Computed values

orthorhombic BaYAgSe₃ [Cmcm, No. 63]; r2SCANh; total magnetic moment per atom: 0.00 μB per atom
L1₂-ordered Pt₃Ag; r2SCAN, intrinsic part, bands filled at 300 K; r²SCAN intrinsic SHC for a spin current polarized along its flow direction: 0 ħ/e S/cm; spin Hall conductivity σSH from the r2SCAN meta-GGA: 637 ħ/e S/cm
tetragonal TaSiAs [P4/nmm, No. 129]; the Boltzmann equation for a metal (on r2SCAN's electron-phonon coupling, with PBEsol's spin-orbit correction); electron MFP at 300 K (r²SCAN, incl. SOC correction if any): 7.3 nm; phonon contribution to the electrical resistivity at 300 K at the r2SCAN level, with any spin-orbit coupling (SOC) correction included: 61.22 uOhm cm; r2SCAN resistivity of a square wire of width 8 nm at 300 K, including any spin-orbit correction: 108.9 uOhm cm; Drude relaxation time at 300 K (r2SCAN, with any spin-orbit correction): 16.1 fs; resistivity anisotropy ρ_max/ρ_min: 1.13; smallest principal value of the phonon-limited resistivity tensor at 300 K: 58.83 uOhm cm
triclinic Gd₃CuO₆ [P1̄, No. 2], temperature: 300; r2SCAN+U (remark: without scattering by spins); r2SCAN+U Boltzmann-transport lattice thermal conductivity κl along the highest-κ direction at 300 K: 4.13 W/(m K); average lattice thermal conductivity of the isotopically pure crystal at 300 K (BTE, r2SCAN+U): 3.79 W/(m K); lattice thermal conductivity along the a axis at 300 K from the Boltzmann transport equation with r2SCAN+U: 4.11 W/(m K); lattice thermal conductivity along the b axis at 300 K (BTE, r2SCAN+U): 4.08 W/(m K); phonon thermal conductivity in the c direction at 300 K from the BTE with r2SCAN+U force constants: 3.24 W/(m K)